| formula | system | method | remark | result |
|---|---|---|---|---|
| one Ne atom on free-standing graphene with a four-atom hole (one C and its three neighbours) | at the transition state for passing through | r²SCAN+rVV10 | - | ΔE_def of the membrane 0.11 eV |
| Cs adatom on free-standing 1H-WS2 monolayer with a WS_6 vacancy, one W removed with all six nearest S | at the transition state for passing through | r²SCAN+rVV10 | - | energy penalty for distorting the sheet 0.28 eV |
| one V atom on free-standing monolayer h-BN with a Stone-Wales defect | at the transition state for passing through | r²SCAN+rVV10 | the atom heals the defect | energy penalty for distorting the sheet 0.87 eV |